Simulation summary

When Mo2NiRu [P4/mmm, no. 123] is calculated with DFT (PBEsol), the elastic Debye temperature is 488.9 K.

We ran PET-OMat-S+D3(BJ) (machine-learned potential) on Br5ILi2Te [Cm, no. 8] (+1% uniaxial strain along [100]) (remark: without LO-TO splitting) and found that its highest zone-center phonon is 275 cm⁻¹.

When Hg3PbS3Te [Pmn21] is calculated with r2SCAN meta-GGA (remark: without LO-TO splitting), the highest zone-center phonon is 289 cm⁻¹.

We ran DFT (PBEsol) on ordered Cs0.5Li0.5I [P4/nmm, no. 129] (remark: doubtful: two programs disagree under PBEsol) and found that its electron effective mass is 0.44 electron masses.

We ran MACE-MPA-0 (machine-learned potential) on ordered Zn0.5Hg0.5C2N2Se1.5S0.5 [P1, no. 1] (remark: doubtful: it relaxed to a cell whose proportions differ from the given one's by over 8%) and found that its bulk modulus is 8 GPa.

When Al5InSb6 [C222, no. 21] is calculated with HSE06 hybrid DFT, the calculated band gap is 1.71 eV.

We ran r2SCAN meta-GGA on AsGePZn [R3m, no. 160] (at 2 GPa) and found that its volume is 20.8 Å³ per atom.

When NiPdV [P-6m2, no. 187] is calculated with r2SCAN meta-GGA, the formation energy is -0.12 eV per atom.

When GeSiTa [P3212, no. 153] is calculated with r2SCAN meta-GGA, the calculated band gap is 0.00 eV. In the lab, GeSiTa (phase not stated) shows a band gap of 0 eV (metallic, no gap).

We ran DFT (PBEsol) on Al2Rh [C2/m, no. 12] and found that its phonon-limited resistivity at 300 K is 31.0 μΩ cm.

We ran r2SCAN meta-GGA on CaTi2O4-type Al2MgO4 (+2.25% uniaxial strain along [100], other dimensions held) and found that its energy relative to the unstrained cell is 6.546 meV/atom and its uniaxial stress, positive in tension is 10.65 GPa.

When P2Zn [P63/mmc, no. 194] is calculated with r2SCAN meta-GGA, the lowest optical phonon at the zone centre (negative if imaginary) is 58.93 cm⁻¹.

When AuNb [Pmma, no. 51] is calculated with r2SCAN meta-GGA, the calculated band gap is 0.00 eV.

When Ge2LaNbO6 [R3, no. 146] is calculated with vdW-DF2 (remark: doubtful: it relaxed to a cell whose proportions differ from the given one's by over 8%), the volume is 16.0 Å³ per atom.

When ordered Ga0.6Al0.4P0.4Sb0.6 [R3m, no. 160] (+1% biaxial strain in the (0001) plane) is calculated with r2SCAN meta-GGA, the lowest optical phonon at the zone centre (negative if imaginary) is 38.33 cm⁻¹.

When Mg3PdSi2Y3 [P-62m, no. 189] is calculated with r2SCAN meta-GGA, the resistivity from phonons at 300 K (in the basal plane) is 88.92 μΩ cm, the resistivity from phonons at 300 K (along c) is 21.58 μΩ cm, the electron-phonon coupling constant λ is 0.237 and the electrons' mean free path at 300 K is 8.901 nm.

When Ag2CaSiTe4 [I-42m, no. 121] is calculated with DFT (PBEsol), the formation energy is -0.37 eV per atom.

When PtPdSe4 [C2/m] (-0.75% biaxial strain in the (100) plane) is calculated with r2SCAN+D3(BJ), the density of states within about 0.2 eV of the Fermi level is 0.300 states/eV per atom, the energy relative to the unstrained cell is 1.170 meV/atom and the mean in-plane stress, positive in tension is -1.272 GPa.

When KNa2RbTe4Zr [P2, no. 3] is calculated with SevenNet-l3i5 (machine-learned potential), the formation energy is -0.96 eV per atom.

When Al2As3Ga [C222, no. 21] is calculated with vdW-DF3-opt2, the hole mass (harmonic mean over directions) is 0.167 m_e.

We ran r2SCAN meta-GGA on BiCe2N [P4/nmm, no. 129] and found that its magnetic moment is 0.48 μB per atom.

We ran PBEsol+D3 on BiNaSr [F-43m, no. 216] and found that its electron effective mass is 0.12 electron masses.

When Au2InMg3 [P4/mmm, no. 123] is calculated with DFT (PBEsol) (remark: without LO-TO splitting), the highest zone-center phonon is 260 cm⁻¹.

When AuCa2Co3 [R-3m, no. 166] (+2% biaxial strain in the (10-10) plane) is calculated with HSE06 hybrid DFT, the magnetic moment is 0.74 μB per atom.

When Ga2GeRh2 [P-3m1, no. 164] is calculated with DFT (PBEsol), the lowest optical phonon at the zone centre (negative if imaginary) is 122.6 cm⁻¹.

When K2MgPbTe4 [I-42m] is calculated with r2SCAN meta-GGA, the electron effective mass is 0.31 electron masses.

When BaInPtZn [R3m, no. 160] is calculated with BLYP, the density of states within about 0.2 eV of the Fermi level is 0.462 states/eV per atom and the mean Fermi velocity is 5.101 10⁵ m/s.

When N4NbTiZr2 [P3m1, no. 156] is calculated with vdW-DF3-opt2, the density of states within about 0.2 eV of the Fermi level is 0.417 states/eV per atom.

We ran DFT (PBEsol) on AsGaNi6 [P4/mmm, no. 123] and found that its density of states within about 0.2 eV of the Fermi level is 0.680 states/eV per atom, its shear modulus (Hill average) is 90.02 GPa, its Young's modulus (Hill average) is 236.7 GPa, its elastic constant C11 is 298.1 GPa, its elastic constant C12 is 172.7 GPa and its elastic constant C13 is 168.5 GPa.

We ran r2SCAN meta-GGA on NbSnZr [I4/mmm, no. 139] (+3% biaxial strain in the (110) plane) and found that its density of states within about 0.2 eV of the Fermi level is 0.556 states/eV per atom, its energy relative to the unstrained cell is 35.46 meV/atom and its mean in-plane stress, positive in tension is 8.345 GPa.

When Au6Cu2Zn [P-1, no. 2] is calculated with HSE06 hybrid DFT, the formation energy is -0.11 eV per atom.

We ran optB88-vdW on CdMgSSe2Zn [C2, no. 5] and found that its calculated band gap is 1.45 eV.